Compound & Case & Method & Remark & Result \\
\hline
substitutional Ti (Si site) at the (011) twin boundary of NiSi in the MnP structure & 1.51 solute atoms per nm² & RPBE & not checked against measurements; the solute's site lies off the boundary plane & E$_{seg}$ at the most stable site vs. the same site type in bulk NiSi (negative if bound) 0.05 eV \\
amorphous In-Ga-Zn oxide (In:Ga:Zn = 4:1:1) & In atom (bonded to 6 O; 3.08 Å from the defect) at interstitial H (charge -1; as a hydroxyl; nearest metals In at 2.6 Å, In at 2.7 Å, In at 2.7 Å, In at 3.0 Å and In at 3.1 Å) & r²SCAN & not checked against measurements; a learned potential made the glass; it may ionize in a larger cell; metals trap two of the electrons, and in HSE06 such forms are almost never as stable as charge +1; without the cell's charged background, about 0.2 eV higher per unit of positive charge; with the core hole its sign may differ & initial-state In 1s core-level shift (CLS) from the mean In binding energy in the defect-free film -0.37 eV; defect-induced initial-state shift in the In 1s binding energy of the same atom -0.09 eV \\
non-crystalline Ga-Zn oxide of metal composition Ga:Zn = 2:1 & O atom (bonded to 2 Ga and 1 Zn; 3.58 Å from the defect) at an O vacancy holding one H (charge +1; as H on metal; the missing O was bonded to 2 Ga and 1 Zn; nearest metals Ga at 1.6 Å, Zn at 2.4 Å, Ga at 2.4 Å, Ga at 3.1 Å and Ga at 3.1 Å) & HSE06 on r²SCAN geometries & such values missed their lab check; a learned potential made the glass & ¹⁷O NMR quadrupolar coupling parameter C_Q 5.87 MHz \\
CoSi$_2$(001)/Pca2_1-ZrO$_2$(001)/CoSi$_2$(001) junction in short circuit with Si termination of both electrodes & 8 cation planes thick, fluorite-type CoSi2 strained to fit the film, abrupt single-domain model, polarization counted from cubic fluorite & r²SCAN+rVV10 & this method missed its lab check; includes any change in the interface's bonding & n-type SBH difference between polarization states (away from minus toward the electrode) -0.06 eV; λ$_{eff}$ -0.005 angstrom \\
hydroxylated monoclinic HfO2(001), with 7.6 bridging OH per nm² & C atom (in CHO2; bonded to H and 2 O) of reacted HCOOH (split into CHO2 (on Hf) and H (on O)), coverage 0.95 per nm² & r²SCAN ΔSCF on r²SCAN+rVV10 geometries & its lab check passed, but had no case like this; other products may be lower; less sure, as electrons probably drifted into a level that the hole pulls down & binding energy E$_b$ of the carbon 1s level with respect to the vacuum level of the surface without adsorbates (calibrated to one measured line) 293.66 eV \\
4H-SiC(0001), with one OH on each top Si atom & F atom (in F5W; bonded to W; accepting an H bond from O; one of 4 alike) of the adsorbed product of the step O-H* + WF6 → O-WF5* + HF, coverage 1.02 per nm² & PBEsol ΔSCF on r²SCAN+rVV10 geometries & its lab check passed, but had no case like this; an idealized termination; the product may have lower forms; less sure, as electrons probably drifted into a level that the hole pulls down & binding energy E$_b$ of the fluorine 1s level with respect to the vacuum level of the surface without adsorbates (calibrated to one measured line) 690.81 eV \\
non-crystalline Ga-Zn oxide of metal composition Ga:Zn = 1:1 & H atom (neighbours Zn at 1.60 Å (which has 3 O), Zn at 1.92 Å (3 O); nearest O at 2.51 and 2.68 Å) at an O vacancy with one H 2.2 Å away (charge -1; as H on metal; the missing O was bonded to 1 Ga and 3 Zn; the metals nearest to the vacant site are Ga at 1.5 Å, Zn at 1.7 Å, Zn at 1.8 Å, Zn at 2.0 Å and Ga at 3.3 Å) & r²SCAN & such values missed their lab check, which had only other elements; a learned potential made the glass; metals trap two of the electrons & ²H quadrupole coupling constant C_Q 0.049 MHz; electric field gradient asymmetry parameter 0.49 \\
vapor-phase ligand metathesis of InHCl$_2$ with SiH$_4$ giving InH$_2$Cl and SiH$_3$Cl & - & transition-state theory with Eckart tunneling on PBE0-D3(BJ)//ωB97X-D3(BJ) & not checked against measurements & log10 k$_{HPL}$ at 100 °C (k in cm³/molecule/s) -23.2; log10 k$_{HPL}$ at 200 °C (k in cm³/molecule/s) -21.1; log10 k$_{HPL}$ at 300 °C (k in cm³/molecule/s) -19.6; log10 k$_{HPL}$ at 400 °C (k in cm³/molecule/s) -18.6 \\